First-principles data

With r2SCAN+rVV10, we obtain for the (001) face of Ta2TiO6 (No. 136) (thickness t = 8.9 Å) (remark: doubtful: it includes the strain energy of another functional's geometry) an E_surf of 1.8 J m-2.
With rev-vdW-DF2, we obtain for a two-dimensional structure of W2ReS5Se (No. 8) (1-layer-thick film) (remark: doubtful) a work function of 4.3 eV.
With HSE06, we obtain for a neutral As vacancy (site 1 of 2) in In2Ga2PAs3 (No. 5) (32-atom supercell, referenced to the pure elements) (remark: doubtful: it includes the strain energy of another functional's geometry) a formation energy of 3.1 eV.
Calculations on Ca substituting for Sn in A15 Nb3Sn (Pm-3n) (1 in 8) with LDA (remark: doubtful: it includes the strain energy of another functional's geometry) yield a substitutional energy of 3.3 eV.
With mBEEF, we obtain for Sr substituting for La in LaZnAl2Si (I4mm) (1 in 9) a N(E) within ~0.4 eV of E_F of 0.417 states/eV per atom.
Calculations on the (010) face of Sr2CaIn2As4 (No. 12) (thickness t = 8.5 Å) with HSE06 yield a computed band gap of 0.3 eV.
With r2SCAN+rVV10, we obtain for FeNiZn2 (No. 123) a N(E) within ~0.2 eV of E_F of 0.422 states/eV per atom, a ⟨v_F⟩ of 4.966 10⁵ m/s, a spin polarization P close to the Fermi level of -32.75 % and a largest on-site spin moment of 2.805 Bohr magnetons.
Calculations on Mg substituting for Li in LiSr2CuO4 (P4/mmm) (1 in 4) with WC (remark: doubtful) yield a total spin moment per cell of 0.208 Bohr magnetons and a largest on-site spin moment of 0.057 Bohr magnetons.
Calculations on CsTaAsPO8 (No. 8) with r2SCAN+rVV10 (remark: doubtful) yield a hole effective mass (harmonic mean over directions) of 4.398 m0.
Calculations on a neutral Sb vacancy in Ca3SbBr3 (No. 221) (28-atom supercell, referenced to the pure elements) with GGA-PBEsol yield a formation energy of 3.7 eV.
With HSE06, we obtain for a neutral In-on-Sn antisite defect (5-fold site) in La2Rh4InSn3 (No. 115) (30-atom supercell) a N(E) within ~0.4 eV of E_F of 0.529 states/eV per atom.
With HLE17, we obtain for the (010) face of SrVO3 (No. 11) (thickness t = 5.9 Å) a largest on-site spin moment of 1.103 Bohr magnetons.